[r²SCAN ΔSCF] CdTe (cadmium telluride), nearest-neighbor Ag_Cd–Cl_Te pair, charge 0, atom: Te with 1 Ag at 2.71 Å and 3 Cd at 2.80 to 2.82 Å, 2.7 Å from the defect (remark: such values missed their lab check, which had only other elements): Te 3d BE shift vs. pristine crystal = -0.19 eV, initial-state term of ΔE_B(Te 3d) (defective minus perfect crystal) = -0.21 eV, final-state relaxation contribution to the Te 3d BE shift from the perfect-lattice value = 0.02 eV